Computed values

Task: estimate the HSE06 result for Be replacing Cu (BeCu) (4-fold site) in paramelaconite (Cu4O3) (12.5% Be doping).
Answer: D(E) averaged from about 0.4 eV below to about 0.4 eV above E_F 0.000 states/eV per atom, net magnetic moment of the simulation cell (spin only) 3 μB and largest on-site spin moment 0.727 μB

Task: estimate the PBEsol result for Pb replacing Si (PbSi) in beta1-Ni3Si (site fraction 1/8).
Answer: energy of substitution 3.16 eV

Task: estimate the r²SCAN result for PdZrSb2(100) surface [P4/nmm] (film thickness 6.3 Å) (remark: doubtful).
Answer: D(E) averaged from about 0.2 eV below to about 0.2 eV above E_F 0.534 states/eV per atom

Q: What does PET-OMat-S (machine-learned potential) give for Sn replacing Sb (SnSb) (next to 2 Nb and 8 Ti) in Ti8Nb2CrSb5 [C2] (site fraction 1/10)?
A: The energy of substitution is 0.36 eV.

Q: What does HSEsol give for Pd replacing Ru (PdRu) in B2 RuAl [Pm-3m] (site fraction 1/16)?
A: The D(E) averaged from about 0.4 eV below to about 0.4 eV above E_F is 0.507 states/eV per atom.

Task: estimate the MS1 result for Si replacing Ge (SiGe) in LaIr2Ge [I41/amd] (25% Si doping).
Answer: D(E) averaged from about 0.4 eV below to about 0.4 eV above E_F 0.398 states/eV per atom

Q: What does HSE06 give for a neutral Sn-site vacancy (VSn) (site 2 of 4) in AuCu7Sn8 [P-3m1] (48-atom supercell, referenced to the pure elements) (remark: doubtful: it includes the strain energy of another functional's geometry)?
A: The energy of formation is 1.37 eV.

Q: What does MS-PBEl give for IrIn(100) surface [C2/m] (film thickness 6.5 Å) (remark: doubtful: the cells may differ in a second way, such as a distortion that only some of them made, so their differences needn't come from the stated change)?
A: The D(E) averaged from about 0.2 eV below to about 0.2 eV above E_F is 0.626 states/eV per atom.

Q: What does r²SCAN give for CuSbSe(010) surface [Pnma] (film thickness 8.2 Å)?
A: The calculated band gap is 0.00 eV.

Task: estimate the HSE06 result for ScTi2PtN(100) surface [I4/mcm] (film thickness 11.4 Å) (remark: doubtful: it includes the strain energy of another functional's geometry).
Answer: E_surf 2.13 J m-2

Task: estimate the LDA result for CaLa2Zn(001) surface [Immm] (film thickness 18.4 Å).
Answer: D(E) averaged from about 0.2 eV below to about 0.2 eV above E_F 1.347 states/eV per atom

Q: What does MACE-MPA-0 (machine-learned potential) give for Ti3Nb2W2N7 [P3m1]?
A: The elastic stiffness c44 is 93.92 GPa and the Poisson's ratio (Voigt–Reuss–Hill average) is 0.314.